{"formula": "monolayer SnS2/Os(10-10) interface", "xc": "r²SCAN+rVV10 with HSE06 band edges", "remark": "the sheet didn't stay whole; this method failed a lab check: a barrier's change between two contacts, against spectra", "n-type SBH [eV]": 0.835, "p-type SBH [eV]": 1.629}